- hydrogen-passivated Si(100)-2×1 surface with a single H on every dimer atom, Mo atom (in Cl4HMo; bonded to H and 4 Cl) of reacted MoOCl4 (split into Cl4Mo (on H) and O (on Si)), coverage 0.85 per nm²: r2SCAN+rVV10 (remark: other products may be lower) bond length Mo-H 2.01 Å, shortest bond length Mo-Cl 2.24 Å, longest bond length Mo-Cl 2.26 Å, height above the adsorbate-free surface's top heavy atom 3.1 Å